formula; space group; functional; density of states within about 0.2 eV of the Fermi level [states/eV per atom]; spin polarisation near the Fermi level [%]; largest spin moment on one atom [μB]
Co1 Cu2 Sc3; P4/mmm; r²SCAN+rVV10; 0.616; 11.30; 1.272